Simulation summary

LAK on r2SCAN geometries run on InGaZnO₄ with an amorphous structure, O atom (bonded to 1 In, 1 Ga and 1 Zn; 2.43 Å from the defect) at an O vacancy (charge 0; the missing O was bonded to 2 In and 2 Zn; nearest metals In at 1.7 Å, Zn at 1.8 Å, In at 2.4 Å, Ga at 3.0 Å and Zn at 3.5 Å) (remark: such values missed their lab check; a learned potential made the glass; includes a lasting rearrangement of the glass) finished: C_Q(¹⁷O) = 4.58 MHz